AlIn2Ga2P5 [I-4m2] by GFN1-xTB (tight binding) => isotropic shear modulus μ (Hill approximation) 33.01 GPa, aggregate Young's modulus Y (VRH) 85.89 GPa, C11 120.1 GPa, C12 36.59 GPa, C13 58.01 GPa, C33 101.9 GPa